Computed values

formula	space group	theory	minimum optical phonon frequency ω$_{min}$ at the Γ point (imaginary modes negative) [cm-1]
cubic MgAgSn	F-43m	DFT (LDA)	146.2
delafossite InCuO2	R-3m	PET-OMAD-S (machine-learned potential)	117.8